Calculations on V₈Ru intermetallic (I4/mmm) with r2SCAN meta-GGA yield a wavelength (dip in reflectance) of 420 nm and a reflectance (dip in reflectance) of 55 %.
Calculations on Hf3Zr2Bi2 (C2/m) with r2SCAN meta-GGA yield a formation energy of -0.21 eV/atom.
With r2SCAN meta-GGA, we obtain for Pd₂CuGa₆ intermetallic (P-3m1) a plasma frequency of 7.24 eV, a rms Fermi velocity of 10.6 ×10⁵ m/s, a resistivity times mean free path of 10.3 ×10⁻¹⁶ Ω m², a lowest plasma frequency of 5.91 eV, a highest plasma frequency of 7.82 eV and a resistivity times mean free path along best axis of 9.02 ×10⁻¹⁶ Ω m².
Calculations on Ag₃MnBr₆Cl₂ (C2/m) with r2SCAN+U+rVV10 yield a formation energy of -0.56 eV/atom.
With r2SCAN+U, we obtain for NaLi₃NiTeO₆ (C2) an electron density of states mass of 0.58 m_e, an effective density of conduction states at 300 K of 1.1e+19 per cm³, a distance to the next conduction band of its spin of 0.91 eV, a hole mass of 8.4 m_e, a hole density of states mass of 10 m_e and an effective density of valence states at 300 K of 8e+20 per cm³.
Calculations on YPd₂Pt intermetallic (P4/mmm) with r2SCAN meta-GGA yield an interband ε2 (3 eV) of 17 and an interband ε2 (5 eV) of 9.9.
Calculations on C₁₁H₁₄O₃ (P1) with r2SCAN+rVV10 shifted to the HSE06 gap yield an onset of direct absorption at 1 per μm of 5.70 eV, a calculated onset above band gap of 0.02 eV, an onset of direct absorption at 10 per μm of 5.72 eV, a direct absorption at 589 nm of 0.00 per μm and an efficiency of an ideal solar cell 0.5 μm thick by direct absorption of 0.0 %.
Calculations on Sc₃ZrFe₈ intermetallic (R3m) with r2SCAN meta-GGA yield a states at the Fermi level per eV per atom of its element (Sc 3d) of 0.19, a states at the Fermi level per eV per atom of its element (Zr 4d) of 0.30 and a states at the Fermi level per eV per atom of its element (Fe 3d) of 0.17.
Calculations on SrBr₂ (strontium bromide) (Pnma) with r2SCAN+rVV10 yield a distance to the next valence band of 0.00 eV.
Calculations on MgCo₄Ga₅ intermetallic (P4/mmm) with r2SCAN meta-GGA yield a mean Bader charge (Mg) of 1.52 e, a mean Bader charge (Co) of -0.32 e and a mean Bader charge (Ga) of -0.05 e.
Calculations on RhGaGe (Ima2) with r2SCAN meta-GGA yield a nearest neighbours (Rh–Ge) of 2.59 Å and a nearest neighbours (Rh–Ga) of 2.60 Å.
With r2SCAN meta-GGA, we obtain for Mg6Ag5Sn (Immm) a states at the Fermi level per eV per atom of its element (Ag 4d) of 0.024, a states at the Fermi level per eV per atom of its element (Sn 5s) of 0.058 and a states at the Fermi level per eV per atom of its element (Sn 5p) of 0.37.